Calculated properties

Formula, Space group, System, Theory, Remark, Result
InScAl2Se6, Cm, -, PBEsol, -, formation energy per atom -0.90 eV/atom
B2 CoFe, Pm-3m, -, MEAM (force field), without LO-TO splitting, highest-frequency Γ mode without LO–TO splitting 287 1/cm
YBaCuRuO5, P4mm, -, MACE-MPA-0 (machine-learned potential), -, elastic stiffness coefficient c44 28.77 GPa
HgZnS2, P3m1, ε_biax = -1.6% in the (0001) plane, LDA, -, a 3.848 angstrom; c-axis length 26.41 angstrom; density ρ 6.472 g/cm³; nearest-neighbor distance averaged over all atoms 2.348 angstrom; shortest Hg–neighbor distance in the first coordination shell 2.454 angstrom; longest Hg bond length in the first coordination shell 2.498 angstrom
TiNi2AuZn2, P4mm, ε_biax = -1.6% in the (100) plane, PBE, -, DOS within ~0.2 eV of E_F 0.722 states/eV per atom; avg. in-plane stress (+ = tension) -0.847 GPa
KLiPdBr4, Pmmm, -, PBE, -, m_e* 0.71 m₀
cubic CsSnBr3, Pm-3m, ε_biax = +2.4% in the (001) plane, PBEsol, -, atomic volume 40.3 Å3/atom
cubic CaHfO3, -, under 4 GPa, WC, -, m_e* 0.49 m₀
calcite-type GaBO3, -, ε_biax = +2% in the (10-10) plane, HSE06@PBE, -, computed energy band gap 5.71 eV
monoclinic NaOH, P21/m, +0.75% biaxial strain in the (010) plane, PBEsol, without LO-TO splitting, highest-frequency Γ mode without LO–TO splitting 3663 1/cm
CdHgCl4, -, isolated sheet, HSE06, -, EA 4.70 eV
AlPO4, I-4, ε_biax = +1% in the (001) plane, r²SCAN, -, strain-induced change in total energy 0.329 meV per atom; avg. in-plane stress (+ = tension) 0.340 GPa
B2NAs, Imm2, -, r²SCAN, -, DOS within ~0.4 eV of E_F 0.103 states/eV per atom
Sr2Mn2ZnBi3, I4mm, -, r²SCAN, -, D(E_F) 0.290 states/eV per atom; electron spin polarization in an energy window around E_F 5.51 %; max. atomic spin moment m_s 3.839 μB
BaBiS2F, P4/nmm, -, PBEsol+D3(BJ), -, atomic volume 23.6 Å3/atom
GeSi7, R3m, ε_biax = -3% in the (0001) plane, LDA, doubtful: the gap is so narrow that the bands may be crossed or inverted, computed energy band gap 0.06 eV